Relaxed structures from a DFT study of Ti(CH3)Cl3 adsorbed on Al-terminated Al3Ti(110) precovered with 3.6 CH3CH(CH2)CH3 per nm²

They can include metastable forms and reference structures, such as a clean host or a free molecule. Learned potentials proposed many of the starting structures, and made any amorphous part.

A slab (Al66C21Cl3H48Ti19), relaxed in rev-vdW-DF2 with the first 48 atoms held:
157
Lattice="10.842 0 0 -2.7105 12.9145 0 0 0 30" pbc="T T F"
Al 1.355 2.152 6
Al 4.066 2.152 6
Al 6.776 2.152 6
Al 9.487 2.152 6
Al -1.355 6.457 6
Al 1.355 6.457 6
Al 4.066 6.457 6
Al 6.776 6.457 6
Al -1.355 10.762 6
Al 1.355 10.762 6
Al 4.066 10.762 6
Al 6.776 10.762 6
Al 0 0 7.355
Ti 2.711 0 7.355
Al 5.421 0 7.355
Ti 8.132 0 7.355
Ti 0 4.305 7.355
Al 2.71 4.305 7.355
Ti 5.421 4.305 7.355
Al 8.132 4.305 7.355
Al 0 8.61 7.355
Ti 2.711 8.61 7.355
Al 5.421 8.61 7.355
Ti 8.131 8.61 7.355
Al 1.355 2.152 8.71
Al 4.066 2.152 8.71
Al 6.776 2.152 8.71
Al 9.487 2.152 8.71
Al -1.355 6.457 8.71
Al 1.355 6.457 8.71
Al 4.066 6.457 8.71
Al 6.776 6.457 8.71
Al -1.355 10.762 8.71
Al 1.355 10.762 8.71
Al 4.066 10.762 8.71
Al 6.776 10.762 8.71
Ti 0 0 10.066
Al 2.711 0 10.066
Ti 5.421 0 10.066
Al 8.132 0 10.066
Al 0 4.305 10.066
Ti 2.71 4.305 10.066
Al 5.421 4.305 10.066
Ti 8.132 4.305 10.066
Ti 0 8.61 10.066
Al 2.711 8.61 10.066
Ti 5.421 8.61 10.066
Al 8.131 8.61 10.066
Al 4.049 2.156 11.335
Al 9.472 2.154 11.322
Al 4.061 6.458 11.319
Al 9.483 6.459 11.335
Al -1.332 10.762 11.352
Al 1.377 10.767 11.402
Al 4.08 10.763 11.363
Al 1.334 2.14 11.496
Al 6.76 2.152 11.485
Al 1.353 6.45 11.488
Al 6.767 6.46 11.5
Al 6.798 10.773 11.485
Ti -0.056 4.296 12.739
Ti 5.365 4.305 12.735
Ti 5.428 12.911 12.74
Ti 2.738 8.623 12.754
Ti 8.174 8.622 12.751
Ti 0.025 12.908 12.752
Al 5.445 0.043 12.971
Al 2.642 4.3 12.98
Al 8.062 4.311 12.989
Al 0.04 8.569 12.983
Al 5.466 8.636 12.996
Al -2.696 12.891 12.982
Al 9.473 2.137 13.912
Al 4.049 2.154 13.941
Al 4.053 6.455 13.907
Al 9.463 6.455 13.935
Al -1.304 10.761 13.978
Al 4.062 10.795 13.989
Al 1.378 10.754 14.057
Al 1.333 6.443 14.348
Al 1.357 2.168 14.364
Al 6.762 2.208 14.353
Al 6.765 6.513 14.366
Al 6.816 10.709 14.364
H -0.619 8.158 16.205
H 4.838 8.384 16.154
H -1.33 10.49 16.231
C 6.742 1.961 16.363
C 1.106 2.111 16.375
H 3.725 3.069 16.41
H 8.865 3.786 16.424
C 1.452 6.275 16.361
C 6.654 6.288 16.374
C 6.649 11.037 16.361
H 6.165 1.022 16.489
H 8.792 1.277 16.518
H 0.255 1.413 16.512
H 1.932 5.289 16.506
H 7.03 5.26 16.517
H 4.528 5.89 16.459
H 6.676 12.139 16.466
H 5.616 10.745 16.631
H 0.721 3.106 16.669
H -0.607 5.717 16.739
H 2.174 7.028 16.725
H 6.122 2.761 16.804
H 2.73 0.784 16.919
H 7.392 6.958 16.855
H -1.762 12.017 17.049
C 8.071 1.866 17.127
C 5.29 6.44 17.062
C 4.867 7.905 17.148
C -1.787 10.92 17.147
C 0.168 6.368 17.196
C -0.363 7.8 17.218
H 7.643 9.311 17.201
C 2.253 1.705 17.311
C 3.321 2.793 17.403
C 8.68 3.246 17.37
C 7.634 10.407 17.355
Cl 2.001 11.326 17.528
H 3.874 8.019 17.61
H 0.406 8.483 17.617
H 2.9 3.713 17.842
H -1.266 7.89 17.843
H 5.586 8.463 17.768
H 9.636 3.172 17.908
H 4.167 2.472 18.029
H 7.997 3.863 17.978
H -1.113 10.628 17.964
H 7.521 0.108 18.301
H 5.55 4.741 18.419
C 7.896 1.131 18.459
C 5.288 5.809 18.46
H 0.758 4.83 18.64
C 0.4 5.871 18.629
H 0.964 0.609 18.711
C 1.725 1.404 18.722
C 7.2 10.676 18.804
H 4.299 5.9 18.939
H 8.849 1.065 19.01
H 6.167 10.341 18.983
H 7.239 11.756 19.023
H 7.172 1.662 19.097
H 6.025 6.316 19.105
H 1.162 6.493 19.131
H 1.258 2.305 19.154
H -0.526 5.918 19.225
H 2.54 1.095 19.398
H 7.857 10.159 19.523
Ti 2.141 11.102 19.73
H 0.058 9.502 19.878
H -0.443 11.222 20.139
Cl 3.535 9.513 20.327
C 0.31 10.453 20.374
Cl 5.151 0.087 20.789
H 0.364 10.304 21.465

A slab (Al66C21Cl3H48Ti19), relaxed in rev-vdW-DF2 with the first 48 atoms held:
157
Lattice="10.842 0 0 -2.7105 12.9145 0 0 0 30" pbc="T T F"
Al 1.355 2.152 6
Al 4.066 2.152 6
Al 6.776 2.152 6
Al 9.487 2.152 6
Al -1.355 6.457 6
Al 1.355 6.457 6
Al 4.066 6.457 6
Al 6.776 6.457 6
Al -1.355 10.762 6
Al 1.355 10.762 6
Al 4.066 10.762 6
Al 6.776 10.762 6
Al 0 0 7.355
Ti 2.711 0 7.355
Al 5.421 0 7.355
Ti 8.132 0 7.355
Ti 0 4.305 7.355
Al 2.71 4.305 7.355
Ti 5.421 4.305 7.355
Al 8.132 4.305 7.355
Al 0 8.61 7.355
Ti 2.711 8.61 7.355
Al 5.421 8.61 7.355
Ti 8.131 8.61 7.355
Al 1.355 2.152 8.71
Al 4.066 2.152 8.71
Al 6.776 2.152 8.71
Al 9.487 2.152 8.71
Al -1.355 6.457 8.71
Al 1.355 6.457 8.71
Al 4.066 6.457 8.71
Al 6.776 6.457 8.71
Al -1.355 10.762 8.71
Al 1.355 10.762 8.71
Al 4.066 10.762 8.71
Al 6.776 10.762 8.71
Ti 0 0 10.066
Al 2.711 0 10.066
Ti 5.421 0 10.066
Al 8.132 0 10.066
Al 0 4.305 10.066
Ti 2.71 4.305 10.066
Al 5.421 4.305 10.066
Ti 8.132 4.305 10.066
Ti 0 8.61 10.066
Al 2.711 8.61 10.066
Ti 5.421 8.61 10.066
Al 8.131 8.61 10.066
Al 4.05 2.155 11.334
Al 9.473 2.153 11.323
Al 4.062 6.457 11.318
Al 9.483 6.459 11.335
Al -1.331 10.761 11.351
Al 1.377 10.765 11.402
Al 4.08 10.763 11.364
Al 1.335 2.139 11.496
Al 6.76 2.15 11.484
Al 1.354 6.449 11.489
Al 6.767 6.459 11.499
Al 6.799 10.772 11.485
Ti -0.055 4.294 12.74
Ti 5.366 4.303 12.735
Ti 8.176 8.621 12.75
Ti 5.429 12.909 12.739
Ti 2.739 8.622 12.755
Ti 0.027 12.906 12.751
Al 5.446 0.041 12.966
Al 2.642 4.298 12.981
Al 8.062 4.308 12.991
Al 0.042 8.566 12.987
Al 5.468 8.634 12.998
Al -2.695 12.89 12.98
Al 9.474 2.136 13.913
Al 4.049 2.152 13.94
Al 4.054 6.453 13.906
Al 9.464 6.453 13.935
Al -1.3 10.761 13.976
Al 4.067 10.794 13.991
Al 1.382 10.753 14.056
Al 1.356 2.163 14.365
Al 6.762 2.2 14.351
Al 1.333 6.433 14.351
Al 6.769 6.505 14.365
Al 6.82 10.707 14.364
H 4.88 8.402 16.134
H -0.694 8.017 16.241
H -1.304 10.349 16.21
C 6.725 1.924 16.357
C 1.106 2.064 16.375
H 3.717 3.044 16.424
H 8.846 3.741 16.446
H 4.509 5.909 16.43
C 1.474 6.245 16.361
C 6.641 6.271 16.372
C 6.694 11.029 16.366
H 6.146 0.984 16.465
H 8.772 1.233 16.514
H 0.262 1.356 16.497
H 6.998 5.236 16.515
H 2.006 5.283 16.49
H 6.766 12.129 16.476
H 5.654 10.776 16.648
H 0.715 3.049 16.694
H -0.55 5.574 16.742
H 2.159 7.029 16.732
H 6.105 2.719 16.806
H 2.746 0.739 16.878
H 7.385 6.926 16.863
C 5.272 6.446 17.044
H -1.669 11.907 17.009
C 8.05 1.816 17.127
C 4.872 7.918 17.126
C -1.737 10.813 17.121
C 0.192 6.258 17.204
C -0.41 7.66 17.247
H 7.63 9.262 17.189
C 2.261 1.645 17.297
C 7.667 10.357 17.346
C 3.317 2.742 17.412
C 8.658 3.193 17.386
Cl 2.037 11.153 17.549
H 3.867 8.046 17.557
H 0.329 8.377 17.644
H 5.58 8.46 17.771
H 9.612 3.114 17.928
H 2.886 3.647 17.871
H -1.31 7.701 17.884
H -1.069 10.506 17.938
H 4.167 2.417 18.031
H 7.972 3.805 17.996
H 7.491 0.044 18.275
C 7.867 1.064 18.448
H 5.484 4.74 18.4
C 5.239 5.812 18.44
H 0.863 4.734 18.627
C 0.458 5.758 18.63
H 0.99 0.499 18.672
C 1.743 1.3 18.701
C 7.259 10.639 18.799
H 4.245 5.921 18.905
H 8.816 0.99 19.004
H 6.218 10.334 18.991
H 7.333 11.716 19.019
H 7.139 1.588 19.09
H 5.976 6.305 19.097
H 1.195 6.407 19.133
H 1.27 2.184 19.162
H -0.464 5.756 19.233
H 2.564 0.979 19.363
H 7.908 10.101 19.51
Ti 2.167 10.934 19.752
H 0.103 9.308 19.889
H -0.421 11.021 20.15
Cl 3.578 9.362 20.359
C 0.342 10.261 20.387
Cl 2.441 12.838 20.81
H 0.392 10.112 21.478

A slab (Al66C21Cl3H48Ti19), relaxed in rev-vdW-DF2 with the first 48 atoms held:
157
Lattice="10.842 0 0 -2.7105 12.9145 0 0 0 30" pbc="T T F"
Al 1.355 2.152 6
Al 4.066 2.152 6
Al 6.776 2.152 6
Al 9.487 2.152 6
Al -1.355 6.457 6
Al 1.355 6.457 6
Al 4.066 6.457 6
Al 6.776 6.457 6
Al -1.355 10.762 6
Al 1.355 10.762 6
Al 4.066 10.762 6
Al 6.776 10.762 6
Al 0 0 7.355
Ti 2.711 0 7.355
Al 5.421 0 7.355
Ti 8.132 0 7.355
Ti 0 4.305 7.355
Al 2.71 4.305 7.355
Ti 5.421 4.305 7.355
Al 8.132 4.305 7.355
Al 0 8.61 7.355
Ti 2.711 8.61 7.355
Al 5.421 8.61 7.355
Ti 8.131 8.61 7.355
Al 1.355 2.152 8.71
Al 4.066 2.152 8.71
Al 6.776 2.152 8.71
Al 9.487 2.152 8.71
Al -1.355 6.457 8.71
Al 1.355 6.457 8.71
Al 4.066 6.457 8.71
Al 6.776 6.457 8.71
Al -1.355 10.762 8.71
Al 1.355 10.762 8.71
Al 4.066 10.762 8.71
Al 6.776 10.762 8.71
Ti 0 0 10.066
Al 2.711 0 10.066
Ti 5.421 0 10.066
Al 8.132 0 10.066
Al 0 4.305 10.066
Ti 2.71 4.305 10.066
Al 5.421 4.305 10.066
Ti 8.132 4.305 10.066
Ti 0 8.61 10.066
Al 2.711 8.61 10.066
Ti 5.421 8.61 10.066
Al 8.131 8.61 10.066
Al 4.049 2.155 11.334
Al 9.472 2.154 11.323
Al 4.061 6.458 11.319
Al 9.483 6.459 11.335
Al -1.331 10.762 11.355
Al 1.377 10.767 11.404
Al 4.08 10.763 11.363
Al 1.334 2.14 11.497
Al 6.759 2.152 11.483
Al 1.353 6.45 11.489
Al 6.767 6.46 11.497
Al 6.798 10.773 11.485
Ti -0.055 4.295 12.739
Ti 5.365 4.306 12.733
Ti 5.428 12.912 12.74
Ti 2.739 8.623 12.754
Ti 8.175 8.622 12.752
Ti 0.026 12.907 12.753
Al 5.446 0.043 12.97
Al 2.642 4.301 12.982
Al 8.063 4.311 12.985
Al 0.041 8.57 12.986
Al 5.467 8.635 12.996
Al -2.696 12.89 12.982
Al 9.474 2.138 13.912
Al 4.048 2.154 13.938
Al 4.053 6.456 13.908
Al 9.467 6.456 13.935
Al -1.303 10.761 13.984
Al 4.064 10.794 13.989
Al 1.379 10.754 14.061
Al 6.763 2.207 14.345
Al 1.356 2.165 14.364
Al 1.337 6.449 14.353
Al 6.769 6.507 14.359
Al 6.818 10.708 14.366
H 4.893 8.378 16.128
H -0.569 8.204 16.239
H -1.336 10.497 16.261
C 6.709 1.979 16.356
C 1.1 2.092 16.375
H 3.709 3.072 16.4
H 8.878 3.748 16.44
H 4.531 5.879 16.432
C 1.422 6.247 16.365
C 6.659 6.269 16.364
C 6.639 11.03 16.364
H 6.105 1.058 16.482
H 0.259 1.381 16.506
H 1.878 5.248 16.496
H 7.03 5.238 16.505
H 6.665 12.133 16.471
H 8.737 1.24 16.551
H 5.604 10.738 16.626
H 0.702 3.079 16.675
H -0.662 5.741 16.672
H 6.106 2.8 16.78
H 2.153 6.976 16.759
H 2.735 0.777 16.919
H 7.396 6.934 16.852
C 5.29 6.426 17.041
C 8.023 1.854 17.142
C 4.875 7.894 17.119
H -1.785 12.018 17.08
C 0.122 6.347 17.175
C -0.366 7.793 17.243
H 7.632 9.304 17.206
C -1.803 10.921 17.174
C 2.252 1.696 17.311
C 3.31 2.795 17.395
C 8.666 3.218 17.386
C 7.617 10.399 17.364
H 3.865 8.014 17.536
Cl 2.252 11.16 17.632
H 0.405 8.432 17.708
H 2.882 3.711 17.834
H -1.289 7.883 17.839
H 5.572 8.442 17.772
H 9.613 3.119 17.935
H 4.162 2.484 18.018
H 7.994 3.858 17.982
H -1.14 10.633 18.003
H 7.4 0.121 18.309
H 5.534 4.727 18.399
C 5.271 5.795 18.439
C 7.801 1.133 18.474
H 0.628 4.733 18.565
C 0.301 5.784 18.591
H 0.97 0.604 18.721
C 1.733 1.397 18.725
C 7.163 10.659 18.809
H 4.277 5.886 18.907
H 8.739 1.045 19.047
H 6.133 10.306 18.971
H 7.185 11.739 19.03
H 7.078 1.691 19.093
H 6.001 6.3 19.093
H 1.063 6.362 19.139
H 1.275 2.301 19.162
H -0.641 5.832 19.163
H 2.549 1.076 19.393
H 7.819 10.152 19.534
Ti 2.074 10.609 19.772
Cl 2.896 8.625 20.239
H 4.3 11.8 20.466
H 5.623 0.032 20.598
Cl 0.055 10.91 20.588
C 3.257 11.919 20.799
H 3.174 11.695 21.875

A slab (Al66C21Cl3H48Ti19), relaxed in rev-vdW-DF2 with the first 48 atoms held:
157
Lattice="10.842 0 0 -2.7105 12.9145 0 0 0 30" pbc="T T F"
Al 1.355 2.152 6
Al 4.066 2.152 6
Al 6.776 2.152 6
Al 9.487 2.152 6
Al -1.355 6.457 6
Al 1.355 6.457 6
Al 4.066 6.457 6
Al 6.776 6.457 6
Al -1.355 10.762 6
Al 1.355 10.762 6
Al 4.066 10.762 6
Al 6.776 10.762 6
Al 0 0 7.355
Ti 2.711 0 7.355
Al 5.421 0 7.355
Ti 8.132 0 7.355
Ti 0 4.305 7.355
Al 2.71 4.305 7.355
Ti 5.421 4.305 7.355
Al 8.132 4.305 7.355
Al 0 8.61 7.355
Ti 2.711 8.61 7.355
Al 5.421 8.61 7.355
Ti 8.131 8.61 7.355
Al 1.355 2.152 8.71
Al 4.066 2.152 8.71
Al 6.776 2.152 8.71
Al 9.487 2.152 8.71
Al -1.355 6.457 8.71
Al 1.355 6.457 8.71
Al 4.066 6.457 8.71
Al 6.776 6.457 8.71
Al -1.355 10.762 8.71
Al 1.355 10.762 8.71
Al 4.066 10.762 8.71
Al 6.776 10.762 8.71
Ti 0 0 10.066
Al 2.711 0 10.066
Ti 5.421 0 10.066
Al 8.132 0 10.066
Al 0 4.305 10.066
Ti 2.71 4.305 10.066
Al 5.421 4.305 10.066
Ti 8.132 4.305 10.066
Ti 0 8.61 10.066
Al 2.711 8.61 10.066
Ti 5.421 8.61 10.066
Al 8.131 8.61 10.066
Al 9.469 2.15 11.326
Al 4.048 2.152 11.331
Al 4.059 6.459 11.318
Al 9.481 6.457 11.336
Al -1.331 10.762 11.343
Al 1.377 10.764 11.394
Al 4.08 10.768 11.369
Al 1.332 2.136 11.498
Al 6.757 2.158 11.491
Al 1.353 6.447 11.489
Al 6.765 6.461 11.489
Al 6.8 10.771 11.486
Ti -0.062 4.292 12.738
Ti 5.358 4.311 12.732
Ti 8.177 8.614 12.741
Ti 0.025 12.903 12.749
Ti 2.737 8.624 12.756
Ti 5.427 12.912 12.759
Al 5.448 0.047 12.988
Al 2.635 4.301 12.981
Al 8.055 4.318 12.981
Al 0.043 8.563 12.994
Al 5.464 8.628 12.977
Al -2.7 12.893 12.988
Al 4.031 2.149 13.932
Al 9.456 2.143 13.918
Al 4.042 6.456 13.904
Al 9.46 6.456 13.938
Al -1.296 10.762 13.962
Al 1.388 10.755 14.043
Al 4.08 10.79 13.998
Al 1.344 2.164 14.365
Al 6.773 2.208 14.38
Al 1.331 6.431 14.352
Al 6.757 6.526 14.351
Al 6.833 10.661 14.37
H -1.114 10.37 16.134
H 4.694 8.315 16.164
H -0.533 8.108 16.281
H 0.169 1.285 16.426
C 0.98 2.038 16.357
C 6.367 2.384 16.37
H 1.856 5.116 16.427
C 1.426 6.131 16.352
C 6.64 6.322 16.358
C 6.824 10.839 16.39
H 8.604 0.713 16.459
H 5.547 1.652 16.517
H 3.491 3.166 16.547
H 8.981 3.343 16.532
H 5.894 3.378 16.462
H 7.076 5.319 16.496
H 4.537 5.81 16.462
H 6.883 11.926 16.564
H 0.518 2.994 16.663
H -0.66 5.643 16.673
H 5.805 10.543 16.703
H 2.178 6.821 16.775
H 7.343 7.029 16.837
H 2.647 0.791 16.952
H 7.908 9.077 17.033
H -1.61 11.843 17.017
C 5.275 6.395 17.059
C -1.583 10.743 17.07
C 0.138 6.23 17.179
C 4.78 7.838 17.155
Cl 2.044 11.379 17.23
C 2.098 1.67 17.345
C -0.324 7.68 17.277
C 7.868 10.153 17.28
C 8.023 0.791 17.394
H 4.549 12.912 17.361
C 7.401 2.175 17.486
C 3.092 2.817 17.517
C 8.492 3.245 17.519
H 3.795 7.899 17.644
H 0.463 8.299 17.742
H 5.491 8.433 17.75
H 8.093 4.233 17.79
H -1.235 7.775 17.888
H -0.884 10.451 17.866
H 2.605 3.682 17.996
H 3.946 2.523 18.145
H 8.704 0.589 18.236
H 9.273 2.987 18.251
H 5.628 4.707 18.414
H 6.856 2.235 18.451
H 0.597 4.582 18.548
C 5.318 5.762 18.456
H 0.803 0.453 18.634
C 0.319 5.645 18.585
C 1.507 1.295 18.712
C 7.498 10.281 18.766
H 4.33 5.805 18.944
H 6.513 9.841 18.975
H 0.954 2.151 19.135
H 1.115 6.185 19.125
H 6.037 6.302 19.096
H 7.463 11.342 19.066
H -0.609 5.731 19.175
H 2.293 1.02 19.433
H 8.239 9.776 19.407
Ti 2.116 11.501 19.448
H 4.65 10.975 19.519
H 3.72 9.429 19.617
C 3.79 10.465 19.984
Cl 5.161 0.621 20.214
Cl 0.448 10.443 20.416
H 3.893 10.476 21.08

A slab (Al66C21Cl3H48Ti19), relaxed in rev-vdW-DF2 with the first 48 atoms held:
157
Lattice="10.842 0 0 -2.7105 12.9145 0 0 0 30" pbc="T T F"
Al 1.355 2.152 6
Al 4.066 2.152 6
Al 6.776 2.152 6
Al 9.487 2.152 6
Al -1.355 6.457 6
Al 1.355 6.457 6
Al 4.066 6.457 6
Al 6.776 6.457 6
Al -1.355 10.762 6
Al 1.355 10.762 6
Al 4.066 10.762 6
Al 6.776 10.762 6
Al 0 0 7.355
Ti 2.711 0 7.355
Al 5.421 0 7.355
Ti 8.132 0 7.355
Ti 0 4.305 7.355
Al 2.71 4.305 7.355
Ti 5.421 4.305 7.355
Al 8.132 4.305 7.355
Al 0 8.61 7.355
Ti 2.711 8.61 7.355
Al 5.421 8.61 7.355
Ti 8.131 8.61 7.355
Al 1.355 2.152 8.71
Al 4.066 2.152 8.71
Al 6.776 2.152 8.71
Al 9.487 2.152 8.71
Al -1.355 6.457 8.71
Al 1.355 6.457 8.71
Al 4.066 6.457 8.71
Al 6.776 6.457 8.71
Al -1.355 10.762 8.71
Al 1.355 10.762 8.71
Al 4.066 10.762 8.71
Al 6.776 10.762 8.71
Ti 0 0 10.066
Al 2.711 0 10.066
Ti 5.421 0 10.066
Al 8.132 0 10.066
Al 0 4.305 10.066
Ti 2.71 4.305 10.066
Al 5.421 4.305 10.066
Ti 8.132 4.305 10.066
Ti 0 8.61 10.066
Al 2.711 8.61 10.066
Ti 5.421 8.61 10.066
Al 8.131 8.61 10.066
Al 6.768 2.145 11.346
Al 1.353 2.163 11.309
Al -1.345 10.755 11.339
Al 9.485 2.143 11.403
Al 6.801 6.453 11.362
Al 9.481 6.45 11.371
Al 1.331 10.745 11.424
Al 4.051 10.757 11.406
Al 6.778 10.764 11.371
Al 4.047 2.178 11.46
Al 1.356 6.456 11.472
Al 4.092 6.475 11.478
Ti 2.686 0.041 12.706
Ti 5.455 4.293 12.733
Ti 8.15 8.674 12.725
Ti -0.009 4.267 12.75
Ti 2.715 8.629 12.778
Ti 5.413 12.907 12.803
Al 8.142 4.218 12.911
Al 0.016 8.5 12.946
Al -2.7 12.885 12.903
Al 2.743 4.439 13.014
Al 5.435 8.61 13.012
Al 2.653 12.913 12.978
Al 1.352 2.17 13.881
Al 6.723 2.154 14.017
Al 6.817 6.396 13.989
Al 9.466 6.357 13.999
Al -1.291 10.723 13.986
Al 9.515 2.11 14.146
Al 1.31 10.677 14.13
Al 4.023 10.748 14.132
Al 6.813 10.752 14.074
Al 3.993 2.213 14.323
Al 1.305 6.37 14.439
Al 4.162 6.58 14.403
Ti 8.201 0.089 15.493
C 8.222 6.869 15.694
H 8.906 7.743 15.781
H 7.584 4.152 15.877
H 7.26 7.4 15.865
C 0.005 10.92 15.851
H -0.97 11.469 15.899
H 0.667 11.764 16.138
C 9.654 1.694 16.242
Cl 6.648 1.688 16.33
C 3.695 2.656 16.296
H 2.782 3.278 16.342
Cl 7.152 11.491 16.333
H -0.122 1.462 16.354
C 4.253 6.548 16.444
H 5.487 9.027 16.409
Cl 3.884 11.448 16.394
H 1.85 0.639 16.478
H 9.497 2.758 16.475
H 4.528 3.345 16.522
C 1.028 6.54 16.477
H -0.13 8.85 16.459
H 0.542 3.798 16.569
H 9.492 5.428 16.592
H 4.183 5.457 16.609
H -0.031 6.809 16.605
H 3.28 6.966 16.725
H 1.562 7.483 16.678
C 7.565 4.662 16.85
C 8.506 5.857 16.825
C 0.005 9.829 16.948
H 2.173 9.564 17.005
H 4.32 0.739 17.104
H 9.149 1.181 17.093
H 6.517 4.911 17.064
H 6.261 6.773 17.173
C 3.62 1.554 17.369
H 2.45 5.206 17.399
C 5.264 7.123 17.437
C 5.289 8.642 17.423
C 2.223 0.949 17.468
H 8.725 9.802 17.515
H 7.891 3.942 17.617
C 0.585 4.244 17.575
C 1.413 5.521 17.572
H 4.319 9.048 17.746
C 1.342 9.806 17.682
H 1.509 1.672 17.885
H -0.442 4.408 17.93
C -1.134 10.002 17.962
H 2.216 0.065 18.124
H 6.061 9.049 18.096
H 1.553 10.79 18.135
C 8.623 6.539 18.193
H -1.396 7.264 18.2
H 1.035 3.51 18.259
H -1.151 11.021 18.376
H 7.707 7.078 18.467
H 1.33 9.058 18.487
C 4.051 2.093 18.74
H 5.086 2.467 18.713
H -1.002 9.306 18.804
H 4.977 5.507 18.895
C 4.995 6.608 18.859
H 3.399 2.929 19.047
H 8.819 5.793 18.98
C 1.371 6.153 18.971
H 1.992 7.058 19.023
H 4.026 6.972 19.228
H 0.346 6.434 19.252
H 3.99 1.312 19.517
H 5.768 6.959 19.563
H 1.745 5.446 19.73
